The (100) surface plane of pyrite-type PdAs2 was studied in RPA, on RPBE's structures, where its adsorption energy of OH in the RPA equals 0.18 eV.
The (001) surface plane of Rh2AuZn2 (Pmma) (sites: 1) was studied in RPA, on RPBE's structures, where its adsorption energy of OH in the RPA equals 1.16 eV.